DFT results

crystal & case & method & silicon–oxygen separation along the bond to the leaving group [angstrom] \\
\hline
the fourth intermediate in the aqueous cleavage of the Si-O bond of SiF3-OSiH3 (a cluster model of SiO2) by F⁻ & 4 further explicit waters, etchant at 1 mol/L, associative path; at this point: adduct & B3LYP-D4/C-PCM & 1.954 \\
third intermediate in the aqueous cleavage of the Si-O bond of Si(NH2)3-OSiH3 (a cluster model of silicon oxynitride) by HO2⁻ (keeping its O-O bond) & 3 further explicit waters, etchant at 1 mol/L, associative path; at this point: adduct & B3LYP-D4/C-PCM & 1.772 \\